Simulation summary

At the RPBE//r²SCAN+rVV10 level, the reaction BH3(g) → BH2* + H* (dissociative adsorption) at two bonded surface atoms (bare Si and bare Si) on Si(110) with H termination away from the reaction site (surface cell area 1.25 nm²) (remark: r2SCAN+rVV10 missed its lab check on barriers; a higher saddle may lie on the way; the saddle covers only a later part of the step; the saddle covers only part of the step) shows a barrier for the reverse reaction of 0.33 eV. According to RPBE//r²SCAN+rVV10, the reaction O-H* + O-AlBr2* → (O)2AlBr* + HBr (later ligand exchange; following O-H* + AlBr3 → O-AlBr2* + HBr; the grafted Al is bonded to one O and one OH of the surface) on amorphous SiO2 with 4.1 OH per nm² (1.45 nm² cell) (remark: r2SCAN+rVV10 missed its lab check on barriers; one patch of a glass that a learned potential made; other bonds change too) has a backward barrier from the adsorbed products of 0.29 eV and an energetic span of the reaction path, desorption included (largest rise from any state to a later one) of 1.30 eV. At the RPBE level, a trivalent germanium center back-bonded to three silicon atoms near the SiO₂/Si₀.₇₅Ge₀.₂₅(001) interface (relaxed Si₀.₇₅Ge₀.₂₅) (0.5 Å into the Si0.75Ge0.25 from interface 2, total charge 0, reaction: Ge-H → bare Ge + H in a nearby bond) (remark: one path at one site in one model; the climb out of an intermediate well exceeds this barrier; more than one step, with one saddle converged; the products have a lower arrangement; the same calculation in HSE06 missed its lab check) shows a reverse energy barrier of 0.20 eV. According to r2SCAN, an As dangling bond (backed by one As, one Ga and one In) near the interface of Al2O3 on As-terminated In0.5Ga0.5As(001) (1.4 Å into the In0.5Ga0.5As from interface 2, the lower As-terminated (001) face of In0.5Ga0.5As against Al2O3, total charge 0, reaction: As-H → H in one of that atom's back bonds) (remark: one path at one site in one model; the bonds that change differ from those named; not checked against measurements) has a reverse energy barrier of 1.35 eV. According to RPBE//r²SCAN+rVV10, the reaction NH2* + HCOOH → O2CH* + NH3 (surface group's replacement) on (101̄0) face of GaN with all outermost Ga singly NH₂-terminated and all outermost N singly H-terminated (0.99 nm² surface cell) (remark: not checked against measurements; a barrierless path may exist; a higher saddle may lie on the way; the saddle covers only a later part of the step; the saddle covers only part of the step) has a backward activation energy from the adsorbed product complex of 0.75 eV.